B19 WIr, -1.5% biaxial strain in the (100) plane by MS1 → density of states within about 0.2 eV of the Fermi energy 0.562 states/eV per atom, ⟨vF⟩ 6.222 10⁵ m/s, strain energy 16.45 meV per atom, average in-plane stress (tensile positive) -12.49 GPa
HfZrMoAu (space group P4mm, #99), on the lattice of HfZrMoRh by WC → density of states within about 0.2 eV of the Fermi energy 0.758 states/eV per atom, ⟨vF⟩ 4.278 10⁵ m/s
YRhCuSi2 (space group I-4m2, #119), on the lattice of YAuCuSi2 by r²SCAN-L → density of states within about 0.2 eV of the Fermi energy 0.634 states/eV per atom
ZrCuSn (space group P63mc) by HSE06 → density of states within about 0.2 eV of the Fermi energy 0.376 states/eV per atom
orthorhombic copper germanium selenide (space group Imm2, #44) by LDA → density of states within about 0.2 eV of the Fermi energy 0.151 states/eV per atom
AlSn3Cu2 (space group Fmm2, #42), -3.6% uniaxial strain along [010] by BEEF-vdW → density of states within about 0.2 eV of the Fermi energy 0.390 states/eV per atom, strain energy 5.668 meV per atom, uniaxial stress σ (positive in tension) -2.400 GPa
Ti2Sn (space group P63/mmc, #194) by LDA (remark: doubtful) → density of states within about 0.2 eV of the Fermi energy 0.527 states/eV per atom
CaAuGa6 (space group P4/mmm, #123) by HSE06 → density of states within about 0.2 eV of the Fermi energy 0.241 states/eV per atom
La4O (space group Pm-3m, #221), -2.4% biaxial strain in the (110) plane, other dimensions held by WC → density of states within about 0.2 eV of the Fermi energy 1.046 states/eV per atom
Au2CdSnSeTe3 (space group Cm, #8) by r2SCAN → density of states within about 0.2 eV of the Fermi energy 0.055 states/eV per atom
Hg3Ag (space group Cmmm) by r2SCAN → density of states within about 0.2 eV of the Fermi energy 0.275 states/eV per atom, ⟨vF⟩ 11.13 10⁵ m/s
SnCGe2 (space group P-4m2, #115) by LDA (remark: doubtful) → density of states within about 0.2 eV of the Fermi energy 0.370 states/eV per atom
Si2CGe (space group Fmm2, #42), -2.4% uniaxial strain along [001], other dimensions held by LDA → density of states within about 0.2 eV of the Fermi energy 0.051 states/eV per atom
BaSrCd2Zn2 (space group P-3m1) by WC (remark: doubtful) → density of states within about 0.2 eV of the Fermi energy 0.770 states/eV per atom
CaIrSn (space group P4/nmm), at 4.5 GPa by PBEsol → density of states within about 0.2 eV of the Fermi energy 0.470 states/eV per atom
CaLaAu4 (space group Imm2, #44) by HISS → density of states within about 0.2 eV of the Fermi energy 0.485 states/eV per atom
Mo3C (space group Immm, #71) by LDA → density of states within about 0.2 eV of the Fermi energy 0.731 states/eV per atom, ⟨vF⟩ 4.323 10⁵ m/s
TaNbGe (space group Fmmm, #69), +2% uniaxial strain along [001], other dimensions held by PBEsol → density of states within about 0.2 eV of the Fermi energy 0.673 states/eV per atom, strain energy 7.002 meV per atom, uniaxial stress σ (positive in tension) 6.516 GPa
Ti2Se3 (space group R-3c, #167) by PBEsol → density of states within about 0.2 eV of the Fermi energy 0.807 states/eV per atom
NiAuBi3 (space group P21/m, #11) by HSE06 → density of states within about 0.2 eV of the Fermi energy 0.364 states/eV per atom
LaAl3 (space group Pm-3m) by HSE06 (remark: doubtful) → density of states within about 0.2 eV of the Fermi energy 0.370 states/eV per atom, ⟨vF⟩ 7.398 10⁵ m/s
LaYInZn (space group F-43m, #216) by r2SCAN → density of states within about 0.2 eV of the Fermi energy 0.771 states/eV per atom, ⟨vF⟩ 3.197 10⁵ m/s
Cu2PbTe3 (space group Imm2, #44), on the lattice of Cu2SnTe3 by HSE06 → density of states within about 0.2 eV of the Fermi energy 0.102 states/eV per atom
InBiS2 (space group P2/c, #13), on the lattice of AlBiS2 by r2SCAN → density of states within about 0.2 eV of the Fermi energy 0.106 states/eV per atom